Simulation summary

r²SCAN+rVV10 run on amorphous SiO2 surface with OSiMe3 and OH densities of 2.1 and 2.1 nm⁻², respectively, O atom (in C2HF3O2; bonded to H and C; donating an H bond to O) of reacted CF3COOH (turned into C3H4F3O2 (with CH3 from the slab, on Si)), surface concentration Γ = 0.69 nm⁻² (remark: one small patch, and a learned potential made the glass; the surface is metastable, as it has a lower form; other products may be lower) finished: bond distance R(O–H) = 0.97 Å, bond distance R(O–C) = 1.40 Å, H···O distance of the donated hydrogen bond = 2.07 Å, z − z(top heavy atom of the adsorbate-free surface) = -1.4 Å
r²SCAN+rVV10 run on OH-terminated amorphous Ta2O5 (4.7 OH nm⁻²), surface O atom (bonded to H and Ta, and to Ta of the adsorbate; level with the adsorbate-free surface's top heavy atom) beside the adsorbed product of the step O-H* + Ta(NMe2)5 → O-Ta(NMe2)4* + HNMe2, surface concentration Γ = 0.79 nm⁻² (remark: one small patch, and a learned potential made the glass; the surface is metastable, as it has a lower form; the product may have lower forms) finished: bond distance R(O–H) = 0.96 Å, bond distance R(O–Ta) = 2.04 Å, O(surface)-Ta(adsorbate) bond distance = 2.32 Å